Calculations on Ga on Hf's site next to interstitial H in HfZrO4 (Pc) (polar orthorhombic phase, Hf and Zr in alternate (001) planes, charge -2) with r2SCAN (remark: such values missed their lab check, which had only other elements; the frozen core may make Hf's shifts 10 to 20% too large) yield a Hf 4f XPS binding energy shift from the pristine host (initial-state approximation, one atom 2.6 Å away from the defect center) of -0.28 eV, a Hf 4f XPS binding energy shift from the pristine host (initial-state approximation, one atom 3.7 Å away from the defect center) of -0.20 eV and a Hf 4f XPS binding energy shift from the pristine host (initial-state approximation, one atom 4.5 Å away from the defect center) of -0.52 eV. Calculations on B on Hf's site in monoclinic HfO2 (P21/c) (charge -1) with r2SCAN (remark: such values missed their lab check, which had only other elements; the frozen core may make Hf's shifts 10 to 20% too large) yield a Hf 4f XPS binding energy shift from the pristine host (initial-state approximation, one atom 3.9 Å away from the defect center) of -0.45 eV.